SCAN run on ullmannite-type IrSbSe(001), 12.4-Å-thick slab finished: ionization energy = 5.1 eV
HSE run on SrAs(100) in No. 71, 13.7-Å-thick slab finished: ionization energy = 3.0 eV
r²SCAN run on Ag2AlBO4(100) in No. 82, 12.0-Å-thick slab finished: ionization energy = 5.6 eV
r2SCAN+D3(BJ) run on NbVO5(010) in No. 11, 7.4-Å-thick slab finished: ionization energy = 7.1 eV
r2SCAN+D3(BJ)-ATM run on Ga6Se5S, neutral point defect V(Se) (site 4 of 5) in a sheet, 36-atom simulation cell finished: ionization energy = 5.7 eV
r²SCAN run on Cd4S3Te in Cm, (010) surface, 6.4 Å film finished: ionization energy = 6.0 eV
HSE12s+SOC run on CaAl2Si2-type BaMg2As2 in P-3m1, (11-20) surface, 11.2 Å film finished: ionization energy = 4.3 eV
HSE run on ZrPtSSe3, two-dimensional structure (remark: doubtful) finished: ionization energy = 5.9 eV
SG4 run on alpha-YSF(100), 14.9-Å-thick slab finished: ionization energy = 5.4 eV
r²SCAN run on BiSO3F(100) in No. 11, 9.1-Å-thick slab finished: ionization energy = 6.9 eV
r²SCAN run on GaAlSeS in No. 156, two-dimensional structure, 1-layer slab (remark: doubtful) finished: ionization energy = 5.7 eV
PBEsol+D3(BJ) run on GaAsO4 in C2221, (110) surface, 10.0 Å film finished: ionization energy = 7.9 eV